Computed values

When SrCa2P2 (P-3m1) is calculated with PET-OMat-S+D3(BJ) (machine-learned potential), the maximum zone-centre phonon frequency ω_max of the modelled cell is 270.5 cm^-1.
When In3GaAs4 (Pmm2) is calculated with WC, the enthalpy of formation is -0.23 eV atom⁻¹.
When CuCaO₂ (#123) (-1.6% (110) biaxial strain) is calculated with r²SCAN, the λe-ph is 0.112 and the mean free path of electrons at 300 K is 33.80 nm.
We ran PET-OMAD-S (machine-learned potential) on Pb₂MgS₂Se (#139) and found that its enthalpy of formation is -0.77 eV atom⁻¹.
When NbHfO₄ (#119) (at p = 12 GPa) is calculated with GGA-PBEsol, the DOS within ~0.2 eV of EF is 0.631 states/eV per atom, the directionally averaged bare plasma frequency is 2.869 eV, the in-plane Drude plasma frequency is 3.231 eV, the free-carrier plasma energy in the c direction is 1.952 eV, the bulk resistivity × MFP, directional mean is 16.28 10⁻¹⁶ Ω m² and the basal-plane ρλ is 14.58 10⁻¹⁶ Ω m².
We ran r2SCAN+D3(BJ) on TaHf₂Se₃Te₃ (#156) and found that its lowest optical-branch frequency at the BZ center (negative for an imaginary mode) is 17.80 cm^-1.
We ran SG4 on CuKS (#187) and found that its single-crystal elastic constant C13 is 15.32 GPa, its single-crystal elastic constant C33 is 60.97 GPa, its single-crystal elastic constant C44 is 19.34 GPa, its Poisson's ratio (Voigt–Reuss–Hill average) is 0.247, its longitudinal sound speed in the polycrystalline material is 4.929 km s⁻¹ and its vt (polycrystal) is 2.857 km s⁻¹.
We ran r2SCAN+D3(BJ) on GeTiO₄ (#9) and found that its lowest optical-branch frequency at the BZ center (negative for an imaginary mode) is 29.31 cm^-1, its relative permittivity εr (electronic contribution, averaged over directions) is 2.772 and its directionally averaged long-wavelength refractive index is 1.665.